Relaxed structures from a DFT study of these cases:
- the reaction Pb* + F* + H(Me2amd)(g) → Pb(Me2amd)* + HF(g) (Me2amd = N,N'-dimethylacetamidinate) at a top Pb atom (originally bonded to 7 F) on β-PbF2(111)
- the reaction Pb(Me2amd)* + F* → Pb vacancy + PbF(Me2amd)(g) (Me2amd = N,N'-dimethylacetamidinate) at a top Pb atom (originally bonded to 7 F) on β-PbF2(111)
- the reaction Pb* + 2 F* → Pb vacancy + PbF2(g) at a top Pb atom (originally bonded to 7 F) on β-PbF2(111)
- the reaction Pb* + 2 F* + H(Me2amd)(g) → Pb vacancy + PbF(Me2amd)(g) + HF(g) (Me2amd = N,N'-dimethylacetamidinate) at a top Pb atom (originally bonded to 7 F) on β-PbF2(111)
- the etch reaction PbF2(s) + H(Me2amd)(g) → PbF(Me2amd)(g) + HF(g) (Me2amd = N,N'-dimethylacetamidinate) of bulk PbF2 (Fm-3m)
- a top Pb atom (originally bonded to 7 F) carrying 1 Me2amd (the surface has 1 F fewer; Me2amd = N,N'-dimethylacetamidinate) on β-PbF2(111)

They can include metastable forms and reference structures, such as a clean host or a free molecule. Learned potentials proposed many of the starting structures, and made any amorphous part.

A slab (C4F53H9N2Pb27), relaxed in r2SCAN+rVV10 with the first 18 atoms held:
95
Lattice="12.4969 0 0 6.2484 10.8226 0 0 0 27.5" pbc="T T F"
F 4.166 0.001 6.001
F 8.331 0.001 6
F 12.496 0.004 6
F 2.083 3.609 6.001
F 6.249 3.609 6
F 10.413 3.61 6.001
F 4.167 7.217 6
F 8.331 7.219 6
F 12.497 7.216 6.001
Pb 4.162 2.405 6.655
Pb 8.329 2.406 6.654
Pb 12.493 2.402 6.655
Pb 6.244 6.012 6.654
Pb 10.411 6.012 6.655
Pb 14.575 6.012 6.655
Pb 8.329 9.618 6.656
Pb 12.495 9.621 6.655
Pb 16.66 9.619 6.654
F 2.074 1.202 7.548
F 6.255 1.198 7.549
F 4.165 4.82 7.544
F 10.415 1.208 7.555
F 8.341 4.809 7.552
F 12.49 4.812 7.555
F 6.24 8.422 7.562
F 10.415 8.416 7.559
F 14.585 8.418 7.564
F 4.168 2.386 9.085
F 8.31 2.421 9.103
F 12.502 2.423 9.106
F 6.29 5.979 9.1
F 10.411 6.02 9.111
F 14.538 5.986 9.103
F 8.37 9.626 9.099
F 12.465 9.63 9.1
F 16.655 9.663 9.11
Pb 2.076 1.198 10.016
Pb 6.251 1.197 10.007
Pb 10.419 1.192 10.032
Pb 4.162 4.817 9.995
Pb 8.327 4.81 10.016
Pb 12.5 4.811 10.017
Pb 6.234 8.43 10.014
Pb 10.413 8.422 10.026
Pb 14.59 8.423 10.013
F 4.165 7.214 10.53
F 8.318 0.027 10.91
F 12.497 0.025 10.85
F 6.283 3.6 10.937
F 14.541 3.609 10.934
F 10.418 3.597 10.976
F 8.32 7.227 10.981
F 12.509 7.219 10.983
F 10.412 10.802 10.952
F 10.422 1.076 12.526
F 2.104 1.194 12.512
F 6.263 1.159 12.522
F 4.16 4.671 12.476
F 8.346 4.828 12.527
F 12.493 4.826 12.537
F 10.413 8.397 12.543
F 6.194 8.498 12.527
F 14.602 8.504 12.53
Pb 0.008 0.013 13.435
Pb 8.274 0.014 13.407
Pb 2.1 3.59 13.388
Pb 6.234 3.589 13.373
Pb 10.42 3.653 13.371
Pb 4.173 7.162 13.394
Pb 8.318 7.225 13.397
Pb 12.514 7.22 13.403
Pb 10.396 10.812 13.406
F 8.318 2.398 14.002
F 12.508 2.384 14.046
F 6.196 5.977 14.014
F 10.412 6.02 14.049
F 4.168 2.373 14.108
F 14.638 5.991 14.092
F 8.329 9.626 14.119
F 12.499 9.63 14.108
H 10.221 1.414 15.097
N 16.783 10.182 15.253
N 16.863 7.909 15.638
C 10.438 0.679 15.872
H 4.322 5.856 15.959
C 16.864 9.147 16.098
H 11.362 1.01 16.365
C 4.424 6.776 16.54
H 9.628 0.754 16.608
H 5.379 6.703 17.073
H 16.111 6.776 17.277
C 16.944 9.392 17.589
H 17.596 10.235 17.811
H 15.955 9.643 17.98
H 17.306 8.523 18.128

A slab (C4F53H9N2Pb27), relaxed in r2SCAN+rVV10 with the first 18 atoms held:
95
Lattice="12.4969 0 0 6.2484 10.8226 0 0 0 27.5" pbc="T T F"
F 4.166 0.001 6.001
F 8.331 0.001 6
F 12.496 0.004 6
F 2.083 3.609 6.001
F 6.249 3.609 6
F 10.413 3.61 6.001
F 4.167 7.217 6
F 8.331 7.219 6
F 12.497 7.216 6.001
Pb 4.162 2.405 6.655
Pb 8.329 2.406 6.654
Pb 12.493 2.402 6.655
Pb 6.244 6.012 6.654
Pb 10.411 6.012 6.655
Pb 14.575 6.012 6.655
Pb 8.329 9.618 6.656
Pb 12.495 9.621 6.655
Pb 16.66 9.619 6.654
F 2.081 1.214 7.544
F 6.24 8.417 7.546
F 10.421 8.414 7.548
F 6.258 1.201 7.552
F 10.407 1.204 7.554
F 4.159 4.813 7.563
F 8.333 4.808 7.559
F 12.503 4.812 7.564
F 14.581 8.423 7.556
F 4.205 2.369 9.1
F 8.326 2.414 9.111
F 12.454 2.378 9.103
F 6.285 6.019 9.098
F 10.381 6.022 9.099
F 14.572 6.056 9.11
F 8.336 9.601 9.086
F 12.48 9.636 9.104
F 16.669 9.64 9.106
Pb 2.083 1.209 9.995
Pb 6.247 1.203 10.015
Pb 10.42 1.201 10.017
Pb 4.152 4.825 10.014
Pb 8.331 4.813 10.025
Pb 12.508 4.815 10.015
Pb 6.239 8.412 10.018
Pb 10.413 8.411 10.008
Pb 14.58 8.409 10.031
F 2.082 3.607 10.531
F 12.456 -0.001 10.934
F 12.486 7.241 10.909
F 16.664 7.239 10.852
F 10.447 10.814 10.936
F 6.236 3.618 10.98
F 10.425 3.614 10.983
F 8.332 7.197 10.95
F 14.583 10.812 10.977
F 2.077 1.066 12.477
F 6.267 1.22 12.527
F 10.415 1.219 12.536
F 8.326 4.79 12.542
F 4.114 4.889 12.529
F 12.52 4.898 12.529
F 14.586 8.287 12.527
F 6.268 8.405 12.511
F 10.431 8.374 12.52
Pb 8.334 0.047 13.372
Pb 2.094 3.555 13.395
Pb 6.235 3.62 13.397
Pb 10.432 3.612 13.403
Pb 4.174 7.228 13.437
Pb 8.313 7.203 13.406
Pb 12.441 7.229 13.406
Pb 6.263 10.808 13.388
Pb 10.398 10.802 13.372
F 4.114 2.368 14.01
F 8.332 2.411 14.048
F 12.486 9.614 14.002
F 16.676 9.598 14.046
F 12.554 2.382 14.092
F 6.247 6.018 14.122
F 10.414 6.022 14.106
F 8.335 9.587 14.106
H 14.396 8.624 15.095
N 14.699 6.569 15.255
N 14.791 4.296 15.64
C 14.598 7.888 15.872
H 2.292 2.242 15.953
C 14.774 5.534 16.101
H 15.516 8.215 16.379
C 2.348 3.162 16.541
H 13.778 7.968 16.597
H 3.284 3.111 17.109
H 14.008 3.138 17.248
C 14.825 5.783 17.592
H 15.514 6.595 17.826
H 13.839 6.09 17.954
H 15.126 4.902 18.148

A slab (C4F53H9N2Pb27), relaxed in r2SCAN+rVV10 with the first 18 atoms held:
95
Lattice="12.4969 0 0 6.2484 10.8226 0 0 0 27.5" pbc="T T F"
F 4.166 0.001 6.001
F 8.331 0.001 6
F 12.496 0.004 6
F 2.083 3.609 6.001
F 6.249 3.609 6
F 10.413 3.61 6.001
F 4.167 7.217 6
F 8.331 7.219 6
F 12.497 7.216 6.001
Pb 4.162 2.405 6.655
Pb 8.329 2.406 6.654
Pb 12.493 2.402 6.655
Pb 6.244 6.012 6.654
Pb 10.411 6.012 6.655
Pb 14.575 6.012 6.655
Pb 8.329 9.618 6.656
Pb 12.495 9.621 6.655
Pb 16.66 9.619 6.654
F 2.084 1.201 7.532
F 8.328 4.814 7.549
F 6.259 1.202 7.556
F 10.405 1.206 7.564
F 4.177 4.819 7.552
F 12.486 4.81 7.551
F 6.247 8.414 7.56
F 10.405 8.418 7.554
F 14.586 8.431 7.636
F 4.119 2.383 9.074
F 8.345 2.445 9.098
F 12.547 2.384 9.061
F 14.558 5.922 9.114
F 6.273 6.008 9.091
F 10.412 6.008 9.081
F 12.441 9.618 9.127
F 8.332 9.668 9.073
F 16.718 9.658 9.121
Pb 2.086 1.204 9.938
Pb 6.262 1.177 10.034
Pb 10.402 1.182 9.995
Pb 4.151 4.822 9.999
Pb 8.327 4.817 9.997
Pb 12.512 4.802 9.996
Pb 6.226 8.432 9.993
Pb 10.414 8.434 10.002
Pb 14.566 8.486 10.256
F 8.345 0.147 10.663
F 4.319 7.125 10.726
F 12.265 7.063 10.871
F 4.091 0.005 10.989
F 0.072 0.051 11
F 2.058 3.546 11.006
F 10.395 3.623 10.995
F 6.309 3.651 10.958
F 8.315 7.192 10.99
F 13.081 9.24 12.135
F 16.123 9.303 12.177
F 14.583 6.719 12.298
F 6.116 1.313 12.5
F 4.2 4.713 12.524
F 6.274 8.429 12.548
F 10.41 8.384 12.543
F 10.342 1.189 12.559
F 2.207 1.268 12.565
F 8.347 4.806 12.551
F 12.46 4.881 12.57
Pb 4.214 7.245 13.219
Pb 12.433 7.238 13.188
Pb 4.134 0.083 13.323
Pb 2.116 3.556 13.321
Pb 18.735 10.812 13.335
Pb 8.503 0.003 13.399
Pb 6.278 3.612 13.389
Pb 10.384 3.669 13.369
Pb 8.321 7.199 13.394
F 12.615 2.357 13.863
F 10.37 6.002 14.04
F 8.327 9.772 13.974
F 4.047 2.352 14.14
F 8.352 2.402 14.074
F 6.332 5.987 14.099
H 14.492 6.477 15.164
N 15.355 8.373 15.189
N 16.378 10.414 15.267
H 10.89 1.523 15.358
C 14.848 7.212 15.895
C 15.929 9.333 15.908
C 10.641 0.71 16.041
H 15.601 6.696 16.508
H 11.562 0.47 16.59
H 13.997 7.439 16.552
H 9.916 1.11 16.76
C 16.038 9.192 17.408
H 16.523 8.249 17.664
H 15.042 9.163 17.858
H 16.595 10.001 17.868

A slab (C4F53H9N2Pb27), relaxed in r2SCAN+rVV10 with the first 18 atoms held:
95
Lattice="12.4969 0 0 6.2484 10.8226 0 0 0 27.5" pbc="T T F"
F 4.166 0.001 6.001
F 8.331 0.001 6
F 12.496 0.004 6
F 2.083 3.609 6.001
F 6.249 3.609 6
F 10.413 3.61 6.001
F 4.167 7.217 6
F 8.331 7.219 6
F 12.497 7.216 6.001
Pb 4.162 2.405 6.655
Pb 8.329 2.406 6.654
Pb 12.493 2.402 6.655
Pb 6.244 6.012 6.654
Pb 10.411 6.012 6.655
Pb 14.575 6.012 6.655
Pb 8.329 9.618 6.656
Pb 12.495 9.621 6.655
Pb 16.66 9.619 6.654
F 2.082 1.21 7.546
F 6.25 1.209 7.541
F 10.408 8.41 7.544
F 14.586 8.413 7.546
F 10.413 1.21 7.553
F 4.166 4.817 7.568
F 8.33 4.82 7.574
F 12.495 4.813 7.554
F 6.25 8.409 7.578
F 4.17 2.389 9.078
F 8.315 2.392 9.101
F 12.507 2.397 9.095
F 6.226 5.989 9.101
F 10.43 5.996 9.113
F 14.577 5.996 9.11
F 12.492 9.64 9.081
F 16.655 9.644 9.121
F 8.346 9.664 9.102
Pb 2.082 1.201 9.983
Pb 6.246 1.201 9.971
Pb 10.42 1.208 10.045
Pb 4.176 4.846 10.01
Pb 8.31 4.827 10.025
Pb 12.489 4.807 10.017
Pb 10.422 8.421 9.992
Pb 6.215 8.382 10.055
Pb 14.597 8.41 10.053
F 8.361 7.229 10.646
F 16.614 7.205 10.803
F 6.216 3.537 10.905
F 12.506 7.171 10.942
F 4.153 0.049 10.967
F 8.335 0.037 10.959
F 12.515 0.072 10.962
F 10.456 3.593 10.968
F 14.553 3.582 10.962
F 6.259 6.033 12.414
F 6.375 1.118 12.525
F 10.418 1.148 12.535
F 1.971 1.153 12.541
F 8.477 4.708 12.529
F 12.499 4.821 12.541
F 3.998 4.862 12.542
F 10.56 8.51 12.477
F 14.487 8.502 12.497
F 6.239 8.636 12.531
Pb 6.252 3.682 13.316
Pb 8.243 7.201 13.273
Pb 0.117 0.077 13.385
Pb 8.231 0.067 13.364
Pb 10.411 3.646 13.426
Pb 14.523 3.613 13.364
Pb 12.519 7.246 13.385
Pb 10.443 10.788 13.377
Pb 4.353 6.936 13.484
F 4.207 2.419 13.786
F 8.278 2.376 14.091
F 12.536 2.389 14.136
F 10.404 6.012 14.066
F 14.625 6.051 14.06
F 8.349 9.675 14.053
F 12.524 9.703 14.17
N 5.266 5.495 15.31
H 3.33 4.761 15.47
N 7.165 6.801 15.494
H 8.668 8.198 15.852
C 4.268 4.702 16.021
C 6.322 5.931 16.018
H 4.536 3.642 16.108
C 8.217 7.337 16.352
H 9.02 6.616 16.551
H 4.055 5.086 17.023
H 7.832 7.698 17.31
C 6.54 5.415 17.424
H 6.141 4.411 17.546
H 7.598 5.401 17.672
H 6.04 6.058 18.155

A molecule (C4FH9N2Pb), relaxed in r2SCAN+rVV10:
17
C4FH9N2Pb
Pb 2.125 -0.978 -1.44
F 2.28 1.027 -1.947
N -0.171 -0.741 -1.151
C -1.371 -0.586 -1.933
C -0.042 -0.255 0.077
C -1.15 0.433 0.813
N 1.17 -0.397 0.598
C 1.54 0.204 1.854
H -1.217 -1.047 -2.909
H -2.236 -1.084 -1.478
H -1.635 0.464 -2.106
H -1.152 0.149 1.865
H -0.994 1.514 0.769
H -2.122 0.212 0.381
H 0.94 -0.174 2.691
H 2.58 -0.04 2.072
H 1.455 1.297 1.845
